Simulation summary

r2SCAN on r2SCAN+rVV10 geometries predicts that a Zn atom (bonded to 3 O of the surface) of the adsorbed product of the step O-H* + O-ZnEt* → (O)2Zn* + C2H6 (earlier: ZnEt2 binds at O-H and loses Et as C2H6) on hydroxylated α-Al2O3(0001), with 15.3 bridging OH per nm² (coverage 0.73 per nm²) (remark: the product may have lower forms) has a Bader charge of Zn (ground state) of 1.25 e, a Bader charge of Zn (with the core hole, counting its charge) of 1.87 e and an adsorbate's gain of Bader electrons with the core hole (which overstates the charge transfer) of 0.38.